According to r²SCAN, hexagonal Zr4SbAs2P (No. 187) has an elastic constant (C11) of 181 GPa, an elastic constant (C12) of 81.9 GPa, an elastic constant (C13) of 93.7 GPa, an elastic constant (C33) of 208 GPa and an elastic constant (C44) of 111 GPa.
At the r²SCAN level, trigonal Ba2Mg12Ga7 (No. 147) shows an elastic constant (C11) of 62.7 GPa, an elastic constant (C12) of 41.6 GPa, an elastic constant (C13) of 25.3 GPa, an elastic constant (C33) of 76.1 GPa, an elastic constant (C44) of 24.0 GPa and an elastic constant (C14) of -12.3 GPa.
At the r²SCAN level, Yb3Pd2Ga9 (Immm) shows an elastic constant (C44) of 67.3 GPa, an elastic constant (C55) of 58.3 GPa and an elastic constant (C66) of 64.3 GPa.
At the r²SCAN level, monoclinic CaMgZn11 (No. 12) shows an elastic constant (C46) of -0.6 GPa.
According to r²SCAN+rVV10, C19H16O2 (P-1) has an elastic constant (C45) of 1.4 GPa, an elastic constant (C46) of 0.9 GPa and an elastic constant (C56) of 2.0 GPa.
At the r²SCAN level, hexagonal BaGa4O7 (No. 176) shows an elastic constant (C11) of 250 GPa, an elastic constant (C12) of 121 GPa, an elastic constant (C13) of 82.9 GPa, an elastic constant (C33) of 276 GPa and an elastic constant (C44) of 64.6 GPa.
At the r²SCAN level, rhombohedral Ti3N2 (No. 167) shows an elastic constant (C11) of 427 GPa, an elastic constant (C12) of 157 GPa, an elastic constant (C13) of 137 GPa, an elastic constant (C33) of 451 GPa, an elastic constant (C44) of 146 GPa and an elastic constant (C14) of -2.6 GPa.
At the r²SCAN+rVV10 level, monoclinic CaSn5Se6 (No. 12) shows an elastic constant (C11) of 93.9 GPa, an elastic constant (C12) of 27.4 GPa, an elastic constant (C13) of 42.0 GPa, an elastic constant (C22) of 93.0 GPa, an elastic constant (C23) of 42.4 GPa and an elastic constant (C33) of 78.8 GPa.